Calculations on AlBi₃Eu₃ (space group Cmce, orthorhombic) with PBE+U yield a unit-cell parameter a of 20.83 Å, a b-axis length of 7.026 Å and a c-axis lattice parameter of 13.80 Å.